First-principles data

gaseous CoOCl, name: chlorooxocobalt | ωB97X-D3(BJ) | Co-O distance 1.617 Å | Co-Cl distance 2.131 Å | Cl-Co-O angle 180 degrees
gaseous Co(OMe)⁻, quartet, anion of: methoxocobalt | ωB97X-D3(BJ) | Co-O distance 1.876 Å
the transition state of the gas-phase ligand exchange Co(acac)2 + BH3 → CoH(acac) + BH2OC(CH3)(CHC(CH3)(O)), quartet path, step 2 of 2; acac: acetylacetonate | ωB97X-D3(BJ) | Co-O distance (bond that the reaction breaks) 2.90 Å | Co-O Mayer bond order (bond that the reaction breaks) 0.00 | B-H distance (bond that the reaction breaks) 1.33 Å | B-H Mayer bond order (bond that the reaction breaks) 0.58 | Co-H distance (bond that the reaction forms) 1.73 Å | Co-H Mayer bond order (bond that the reaction forms) 0.39
gas-phase reaction CoCp2 + Si(OH)(NH2)3 → Co(OSi(NH2)3)Cp + CpH, second reactant: a molecular model of a silanol on nitride; surface modeled: silicon nitride | ωB97X-D3(BJ) (remark: the new group bends back onto the metal, which a surface may not allow; a ground state's spin is unsure) | Co-O distance (new bond in the first product) 1.92 Å | Co-O Mayer bond order (new bond in the first product) 0.67 | Hirshfeld charge on the Co in the first product 0.34 e
Al (space group Fm-3m), Co-O pair (Co on Al's site and interstitial O), 108-site supercell | r2SCAN | Co-O distance (in the most stable configuration found) 3.37 Å
gaseous Co(acac)2, acac: acetylacetonate | PBE0-D3(BJ) | Co-O distance (centre to ligand) 1.932 Å | intrinsic atomic orbital charge on the central Co 1.36 e | Bader charge on the central Co 1.41 e